First-principles data

According to optB88-vdW//rev-vdW-DF2, scission of surface-bound RhCl(PF3)2 into surface-bound RhCl(PF3) and PF3 on Rh(111) predosed with B to 23.5 atoms/nm² (1.57 nm² surface supercell) (remark: the same calculation in rev-vdW-DF2 missed its lab check on clean surfaces' barriers; the surface itself rearranges; a bond is so stretched that an adsorbate may be little more than its pieces; the layer rearranges into a higher form than its reference, and a lower one may exist; it may split as it lands; the layer has a lower arrangement that the search missed; the barrier may be far too high, as the path may not begin at the reactant's lowest pose; the search may have missed a lower arrangement of the layer) has a forward barrier Ea,fwd, referenced to the adsorbed reactant of 0.99 eV.